DFT results

Crystal & Case & Method & Ionization potential (IP) [eV] \\
\hline
Sn$_{2}$GeSe$_{6}$ & atomically thin sheet, in-plane ε$_{xx}$ = ε$_{yy}$ = +0.5% & r²SCAN & 6.22 \\
WS$_{2}$ & atomically thin sheet, in-plane ε$_{xx}$ = ε$_{yy}$ = -0.5% & HSE & 6.23 \\
TiSn2Se6 & sheet, +1% biaxial strain in its plane & GGA-PBEsol & 5.75 \\
Zr2S3Se & sheet & HSE & 6.71 \\